a shorted capacitor of polar (Pca21) Hf0.5Zr0.5O2 (001) between Ti-ended TiN(111) electrodes, 8 cation planes thick, ordered alloy, rock-salt TiN strained to fit the film, abrupt single-domain model, polarization counted from cubic fluorite, with Ti in place of all the outermost cations at its top interface, at the top electrode by TASK on r2SCAN+rVV10 geometries (remark: the same calculation in r2SCAN+rVV10 missed its lab check; sensitive to spin; includes any change in the interface's bonding) → change in the electron barrier on polarization switching (pointing away from the electrode minus toward it) 0.86 eV
zero-bias MIM junction of FE Hf0.5Zr0.5O2(001) (Pca2_1) with Mo(110) on both sides, 8 cation planes thick, ordered alloy, bcc Mo strained to fit the film, abrupt single-domain model, polarization counted from cubic fluorite, with 1 O added for each outermost cation at its top interface, at the bottom electrode by PBEsol on r2SCAN+rVV10 geometries (remark: the same calculation in r2SCAN+rVV10 missed its lab check; includes any change in the interface's bonding) → change in the electron barrier on polarization switching (pointing away from the electrode minus toward it) 0.17 eV
short-circuited LaNiO3(001)/wurtzite AlN(0001)/LaNiO3(001) capacitor with NiO2-terminated electrodes, 8 cation planes thick, cubic perovskite LaNiO3 strained to fit the film, single domain by PBEsol on r2SCAN+rVV10 geometries (remark: the same calculation in r2SCAN+rVV10 missed its lab check; an electrode reconstructed; an interface reacted; sensitive to spin; includes any change in the interface's bonding) → change in the electron barrier on polarization switching (pointing away from the electrode minus toward it) -0.16 eV
short-circuited Pt(111)/wurtzite Al0.67Sc0.33N(0001)/Pt(111) capacitor, 8 cation planes thick, ordered alloy with zigzag chains of the rarer cation, fcc Pt strained to fit the film, abrupt single-domain model, with 1/3 N added for each outermost cation at its top interface, at the top electrode by PBEsol with a finer k-mesh on r2SCAN+rVV10 geometries (remark: the same calculation in r2SCAN+rVV10 missed its lab check; includes any change in the interface's bonding) → change in the electron barrier on polarization switching (pointing away from the electrode minus toward it) 0.05 eV
a shorted capacitor of polar (Pca21) ZrO2 (111) between Si-ended NiSi2(111) electrodes, 6 cation planes thick, fluorite-type NiSi2 strained to fit the film, abrupt single-domain model, polarization counted from cubic fluorite by r2SCAN+rVV10 (remark: this method missed its lab check; the electrode is strained by up to 5.6%; includes any change in the interface's bonding) → change in the electron barrier on polarization switching (pointing away from the electrode minus toward it) -0.40 eV, change in the electron barrier on polarization switching (pointing away from the electrode minus toward it, scaled to a thick film) -0.33 eV, effective screening length -0.047 Å
zero-bias MIM junction of FE Hf0.5Zr0.5O2(001) (Pca2_1) with W(111) on both sides, 8 cation planes thick, ordered alloy, bcc W strained to fit the film, abrupt single-domain model, polarization counted from cubic fluorite by PBEsol with a finer k-mesh on r2SCAN+rVV10 geometries (remark: the same calculation in r2SCAN+rVV10 missed its lab check; the electrode is strained by up to 6.7%; includes any change in the interface's bonding) → change in the electron barrier on polarization switching (pointing away from the electrode minus toward it) -0.57 eV
a shorted capacitor of polar (Pca21) Hf0.5Zr0.5O2 (111) between Ru(0001) electrodes, 6 cation planes thick, ordered alloy, hcp Ru strained to fit the film, abrupt single-domain model, polarization counted from cubic fluorite, with 1/2 O removed and 1/2 N added for each outermost cation at its top interface, at the bottom electrode by RPBE on r2SCAN+rVV10 geometries (remark: the same calculation in r2SCAN+rVV10 missed its lab check; includes any change in the interface's bonding) → change in the electron barrier on polarization switching (pointing away from the electrode minus toward it) -0.24 eV
tetragonal BaTiO3(001) thin film (space group P4mm) with platinum (001) top and bottom electrodes shorted together, 17 cation planes thick, ending in TiO2, fcc Pt strained to fit the film, abrupt single-domain model by PBEsol on r2SCAN+rVV10 geometries (remark: the same calculation in r2SCAN+rVV10 missed its lab check; carriers spilled into the film in r2SCAN+rVV10, so barriers and fields reflect a pinned band edge, not the interface; includes any change in the interface's bonding) → change in the electron barrier on polarization switching (pointing away from the electrode minus toward it) 0.52 eV
shorted PbZr0.5Ti0.5O3 FeCAP (P4mm phase, (001) orientation) with SrO-terminated SrNbO3(001) on both sides, 17 cation planes thick, ending in (Zr,Ti)O2, ordered alloy, cubic perovskite SrNbO3 strained to fit the film, abrupt single-domain model by r2SCAN+rVV10 (remark: this method missed its lab check; sensitive to the k-mesh; carriers spilled into the film in r2SCAN+rVV10, so barriers and fields reflect a pinned band edge, not the interface; includes any change in the interface's bonding) → change in the electron barrier on polarization switching (pointing away from the electrode minus toward it) 0.87 eV, change in the electron barrier on polarization switching (pointing away from the electrode minus toward it, scaled to a thick film) 0.97 eV, effective screening length 0.051 Å
a shorted capacitor of tetragonal (P4mm) PbTiO3 (001) between Pt(001) electrodes, 17 cation planes thick, ending in TiO2, at -1% biaxial strain, fcc Pt strained to fit the film, abrupt single-domain model by r2SCAN+rVV10 (remark: this method missed its lab check; includes any change in the interface's bonding) → change in the electron barrier on polarization switching (pointing away from the electrode minus toward it) 0.05 eV, change in the electron barrier on polarization switching (pointing away from the electrode minus toward it, scaled to a thick film) 0.05 eV, effective screening length 0.002 Å